Calculated properties

Calculations on the nearest metal to an H on metal at interstitial H (charge -1) in amorphous indium gallium zinc oxide with an atomic ratio of In:Ga:Zn = 4:2:3 with r2SCAN (remark: such values missed their lab check; a learned potential made the glass; some sites include a lasting rearrangement of the glass; most sites probably have a lower form) yield an average magnitude of C_Q(⁶⁷Zn) over 8 such Zn sites of 20.4 MHz, a minimum magnitude of the ⁶⁷Zn quadrupolar coupling constant C_Q over 8 sites where that atom is Zn of 9.2 MHz, a largest absolute ⁶⁷Zn quadrupole coupling constant C_Q among 8 sites occupied by Zn of 33.2 MHz, a site-to-site variation in the absolute ⁶⁷Zn quadrupole coupling constant C_Q (1σ, 8 zinc sites) of 7.0 MHz and a ⁶⁷Zn NQCC magnitude abs(C_Q), averaged over the 5 sites where it is bonded to 3 O and 1 H of 22.8 MHz.

With RPBE//rev-vdW-DF2, we obtain for cleavage of iodine from surface-bound SiCl₂I, with SiCl₂ and I both staying adsorbed, on Mo₅Si₃(110) terminated by silicon (remark: the saddle is mainly another motion than the bond's breaking; the top lies below the separated reactants or products) an activation energy from the adsorbed reactant of -0.37 eV.

With r2SCAN, we obtain for silicon at the nitrogen position in AlN (aluminum nitride) (net charge: +1, number of unpaired electrons: 2) a Si–Al distance (4th nearest Al atom) of 2.39 Å and a spring constant along the line from silicon to the 4th closest aluminum atom of 5.8 eV/Å².

Calculations on interstitial W in beta-MoSi2 (P6222) (in the growth that favours it most, with chemical potentials relative to the elements of -0.25 eV for W) with r²SCAN with HSE06 band edges (remark: an unsure finite-size correction; not converged with the cell's size; a lower state may be missing; the guest may have taken a host atom's site; not checked against measurements) yield a defect formation energy at the valence band maximum (q = -2) of 9.99 eV.

With DD-r²SCAN, we obtain for the hydrogen interstitial neighboring fluorine at the oxygen position in alpha-quartz silicon dioxide (net spin moment: 1 μB for charge -1, 0 μB for charge -2) (remark: it has rearranged away from the named sites; one charge is never the lowest (negative U); the pair isn't bound at some charges; such values missed their lab check) a relaxation energy in charge state -1, from the equilibrium geometry of charge state -2 of 1.93 eV and a relaxation energy in charge state -2, from the equilibrium geometry of charge state -1 of 2.25 eV.

With HISS, we obtain for carbon at the oxygen position in m-zirconium oxide (on O bonded to 3 Zr at 2.09 Å on average, magnetization 0 μB per cell at charge +4 and 1 μB per cell at charge +3) (remark: it has rearranged away from the named sites) a generalised configuration coordinate offset ΔQ between the +4 and +3 charge states of 2.41 amu^½ Å and a largest shift in atomic position between the relaxed +4 and +3 charge states of 0.21 Å.

Calculations on an O atom (bonded to 3 In and 1 Zn at 1.99 to 2.37 Å) in amorphous indium gallium zinc oxide with an atomic ratio of In:Ga:Zn = 2:1:3 (pristine, quenched model 3) with r2SCAN (remark: such values missed their lab check; a learned potential made the glass) yield a ¹⁷O quadrupolar coupling constant C_Q of 2.19 MHz and an electric-field-gradient (EFG) asymmetry η of 0.06.

With harmonic transition-state theory on optB88-vdW//rev-vdW-DF2, we obtain for the bond-breaking step HCOOH* → CHOH* + O* on fluorine-precovered molybdenum (321), 10.8 F nm⁻² (A = 1.11 nm²) (remark: the same calculation in rev-vdW-DF2 missed its lab check on clean surfaces' barriers; any barrier to entering the layer is left out) a log10 of the reactive sticking coefficient at 300 °C, neglecting site blocking by the layer of -2.0.

With ωB97M-V//ωB97X-D3(BJ), we obtain for PtCl₂(CO) + SiHCl₃ → PtH(SiCl₃)Cl₂(CO) (gas phase, oxidative addition) an Eckart tunneling correction factor for the highest transition state at 100 °C of 1, an Eckart tunneling correction factor for the highest transition state at 200 °C of 1, an Eckart tunneling correction factor for the highest transition state at 300 °C of 1 and an Eckart tunneling correction factor for the highest transition state at 400 °C of 1.

With DD-PBE0 on HSE06 geometries, we obtain for yttrium at the tin position in rutile stannic oxide (#136) (charge +1, spin 1, about C2v symmetry, nucleus: Sn with 6 O at 2.04 to 2.08 Å, 4.76 Å from the atom with the most spin, mean of 4 alike) (remark: the isotropic part lacks core polarization) a ¹¹⁹Sn isotropic hyperfine parameter of 9.34 MHz and an anisotropic part (A∥ − a)/2 of the ¹¹⁹Sn hyperfine interaction of -0.51 MHz.

With HSE06, we obtain for yttrium at the hafnium position neighboring lutetium at the hafnium position in baddeleyite-type hafnium dioxide (charge -1, spin 1/2, about C1 symmetry, nucleus: O with 2 Hf at 2.00 to 2.09 Å and 1 Lu at 2.16 Å, 2.78 Å from the atom with the most spin) (remark: this charge is never the stable one) a Np↑ − Np↓ in the atom's PAW sphere of 0.031 electrons.

With r²SCAN ΔSCF on r²SCAN+rVV10 geometries, we obtain for a surface O atom (bonded to 2 In, and to Si of the adsorbate; 0.2 Å above the adsorbate-free surface's top heavy atom) beside reacted SiHCl3 (split into Cl2HSi (on O) and Cl (on In)) on clean In₂O₃(111) (bixbyite, space group Ia-3) (adsorption density 0.56 nm⁻²) (remark: its lab check passed, but had no case like this; other products may be lower) an O 1s BE (vs. E_vac of the adsorbate-free surface, one-point calibration to experiment) of 536.78 eV, an EB(O 1s) − EB(substrate O 1s) of 1.85 eV, an O 1s core-level shift excluding final-state screening, relative to the same line of the substrate of 1.02 eV and a final-state (screening) contribution to the O 1s binding energy shift from the substrate line of 0.83 eV.

Calculations on F on O's site next to N on O's site in cubic Sc2O3 (Ia-3) (in its lowest form at each charge) with DD-r²SCAN (remark: not checked against measurements) yield a relaxation volume in charge state 0 of 3.3 Å³, a lowest (most negative or least positive) strain derivative of the formation energy among defect orientations, (001) biaxial tension, q = 0 of -47 meV/%, a largest (most positive or least negative) strain derivative of the formation energy among defect orientations, (001) biaxial tension, q = 0 of -40 meV/%, a dE_f/dε for uniaxial stress ∥ [110] (ε > 0 in tension, q = 0, min. over orientations) of -33 meV/% and a strain derivative of the defect formation energy for uniaxial stress along [110] (tensile strain positive), charge state 0, maximum over defect orientations of -3 meV/%.

With r2SCAN, we obtain for interstitial Ti in amorphous Si₄O₅N₂ (total cell charge 0, mean over cells of the lowest-energy site) (remark: not checked against measurements; a learned potential made the glass) a solution energy relative to bulk Ti of 0.26 eV and a solution energy referenced to the isolated Ti atom of -4.39 eV.

With r²SCAN+rVV10//rev-vdW-DF2, we obtain for the reaction Al(CH3CH(CH2)CH3)2(Cp)* → Al(CH3CH(CH2)CH3)2* + (Cp)* on Al-terminated D023-ZrAl3(110) (remark: this method puts whole depositions too far uphill) a surface reaction energy ΔE, each adsorbate in its own cell of -0.67 eV.

With PBEsol, we obtain for diffusion of the Co self-interstitial along the coincidence interface of B20 CoSi(001) with Ti(0001) (6:15 surface unit cells, twist angle 0°, in-plane strain in Ti of 3.4% and -0.5%) (remark: the same calculation in r2SCAN missed its lab check; an idealized interface; not relaxed in its magnetic state; the interface was relaxed in a higher electronic state) a [100] migration barrier of 1.57 eV, a [010] migration barrier of 1.70 eV, a migration barrier along the easiest direction, referenced to bulk of 0.28 eV and a migration barrier in the easiest direction minus the bulk's, plus the segregation energy of -4.80 eV.